At the r2SCAN+rVV10 level, perovskite barium zirconium trisulfide shows an electron mass parallel to the b-axis of 0.26 mₑ, an electron effective mass along [100] of 0.53 mₑ and a c-axis electron effective mass of 0.58 mₑ.
According to HSE, Rb₃EuF₇ [Cm, #8] has a calculated electronic band gap of 1.04 eV.
At the r2SCAN+SOC level, SrTcO₄I [C2/m, #12] shows a valence-band spin splitting of 0.00 meV, a VB spin-splitting coefficient α of 0.00 eV Å, an energy separation of the spin-split conduction bands of 0.00 meV and a coefficient α of the linear-in-k spin splitting in the conduction band of 0.00 eV Å.
At the r²SCAN level, PrPdIn₂ [I4mm, #107] shows a number of 5p electrons per indium atom in filled states of 2.0 and a centroid of the occupied In 5p PDOS (EF = 0) of -2.47 eV.
According to r2SCAN shifted to the HSE06 gap, YIrF₆ [R3̄, #148] has a direct optical absorption onset E_onset at 1 μm⁻¹ of 4.63 eV, a calculated offset of the absorption onset above the band gap of 0.13 eV, a direct optical absorption onset E_onset at 10 μm⁻¹ of 7.20 eV, an optical absorption coefficient for vertical transitions at a wavelength of 589 nm of 0.00 per μm and an ideal solar cell efficiency η (thickness L = 0.5 μm, direct absorption) of 0.0 %.
According to r²SCAN, Sc₂WNi₉ [P4/mmm, #123] has a number of 3d electrons per scandium atom in filled states of 2.1, a centroid of the occupied Sc 3d PDOS (EF = 0) of -2.94 eV, a number of 5d electrons per tungsten atom in filled states of 5.1, a centroid of the occupied W 5d PDOS (EF = 0) of -4.21 eV, a number of 3d electrons per nickel atom in filled states of 8.9 and a centroid of the occupied Ni 3d PDOS (EF = 0) of -2.39 eV.
At the r²SCAN level, La₅RuZn₂ [Pbam, #55] shows an atomic volume of 29.3 A^3/atom.
According to r2SCAN+rVV10, KYSiSe4 [P21] has a number of 3p electrons per potassium atom in filled states of 6.0, a potassium 3p band centre (filled states only, valence band top at zero) of -13.24 eV, a number of 4d electrons per yttrium atom in filled states of 1.7, a number of 3p electrons per silicon atom in filled states of 2.3, a number of 4p electrons per selenium atom in filled states of 4.7 and a selenium 4p band centre (filled states only, valence band top at zero) of -1.87 eV.
At the r²SCAN level, CaMnFeGe₂ [I4̄m2, #119] shows a net spin moment of 0.00 Bohr magnetons per atom.
At the r²SCAN level, La₂MgSnN [P4/mmm, #123] shows a shortest Mg–N distance of 2.24 Å, a shortest La–N distance of 2.58 Å and a shortest La–Sn distance of 3.42 Å.
According to r²SCAN, LiZrPt [Cmcm, #63] has an average Bader volume of Li of 3.3 Å3, an average Bader volume of Zr of 15.6 Å3 and an average Bader volume of Pt of 33.0 Å3.
At the r²SCAN level, Fe2NiPt3 [P4/mmm] shows a mass density of 15.3 g/cm3.
At the r2SCAN+rVV10 level, LaAmCl₆ [P6̄, #174] shows a magnetization of 0.34 T.
At the r²SCAN level, LiAgTiF₆ [P3̄1c, #163] shows a number of 4d electrons per silver atom in filled states of 9.9, a silver 4d band centre (filled states only, valence band top at zero) of -0.57 eV, a number of 3d electrons per titanium atom in filled states of 1.7, a titanium 3d band centre (filled states only, valence band top at zero) of -5.45 eV, a number of 2p electrons per fluorine atom in filled states of 5.6 and a fluorine 2p band centre (filled states only, valence band top at zero) of -4.29 eV.
According to r²SCAN, Sr₂Mg₆Sn₃ [P6̄2m, #189] has a number of 5s electrons per tin atom in filled states of 1.7, a centroid of the occupied Sn 5s PDOS (EF = 0) of -7.40 eV, a number of 5p electrons per tin atom in filled states of 4.3 and a centroid of the occupied Sn 5p PDOS (EF = 0) of -2.01 eV.
At the r²SCAN level, ZrNi₂In₅ [I4/mmm, #139] shows a density of states at the Fermi level of 0.39 per eV per atom.
According to r²SCAN, AgZn₄ [Immm, #71] has a volume-normalised absorption cross-section of a small spherical particle in water over 400–700 nm of 8.4 μm²/μm³ and a volume-normalised absorption cross-section of a small spherical particle in water over 700–1350 nm of 1.6 μm²/μm³.
At the r²SCAN level, Ag₃Bi₄S₈ [C2/m, #12] shows a centroid of the occupied S 3p PDOS (EF = 0) of -2.85 eV.
According to r²SCAN, Rh₅Pt₇ [P1̄, #2] has a shortest Rh–Rh bond length of 2.72 Å, a shortest Pt–Pt bond length of 2.73 Å and a shortest Rh–Pt distance of 2.73 Å.
According to r²SCAN, RbBeInF₆ [P2₁/m, #11] has an enthalpy of formation of -3.14 eV atom⁻¹.
At the r²SCAN level, Zr₆C₅N [C2/m, #12] shows an enthalpy of formation of -1.20 eV atom⁻¹.
According to r²SCAN, MgAg5 [Amm2] has a free-carrier plasma frequency of 7.59 eV, a r.m.s. Fermi speed of 11.8 ×10⁵ m/s, a product of resistivity and mean free path of 10.7 ×10⁻¹⁶ Ω m², a smallest intraband plasma frequency of 7.28 eV, a max. plasma freq. of 8.11 eV and a ρλ along the most favorable axis of 9.96 ×10⁻¹⁶ Ω m².
At the r²SCAN level, Zr₄IrPt [P4/mcc, #124] shows an orbital-resolved DOS at EF for Zr 4d (eV⁻¹ per Zr atom) of 1.20, an orbital-resolved DOS at EF for Ir 5d (eV⁻¹ per Ir atom) of 0.34 and an orbital-resolved DOS at EF for Pt 5d (eV⁻¹ per Pt atom) of 0.17.
At the r2SCAN+rVV10 level, Ba₄SnAs₄ [P4₂/nmc, #137] shows a principal component of the electric field gradient at the barium site of -5.47 ×10²¹ V/m², a Ba quadrupolar asymmetry parameter ηQ of 0.51, an unsigned quadrupole coupling constant (QCC) of Ba of 31.2 MHz, a maximum barium nuclear quadrupole resonance (NQR) frequency of 16.3 MHz, a principal component of the electric field gradient at the tin site of 0.101 ×10²¹ V/m² and a Sn quadrupolar asymmetry parameter ηQ of 0.00.